DFT results

With r²SCAN shifted to the HSE06 gap, we obtain for Na4FeU3N8 [C2/m] a calculated absorption edge offset above Eg of 0.04 eV, a direct-transition absorption onset at α = 10 × 10⁴ cm⁻¹ of 2.40 eV, an α at 589 nm (direct transitions only) of 1.2 per μm and a theoretical maximum power conversion efficiency of a 0.5 μm thick solar cell from direct absorption of 24.4 %.